DFT results

r2SCAN run on tetragonal BeCdSe2 [I-42d] finished: lattice constant a = 5.739 Å, lattice constant c = 10.81 Å
r2SCAN run on L12 Fe3Pt [Pm-3m], vanadium-on-Pt substitution, 1 in 8 (remark: doubtful) finished: lattice constant a = 3.737 Å, mean distance from the doped site to its 12 nearest neighbours = 2.635 Å, change in volume per atom = -0.557 %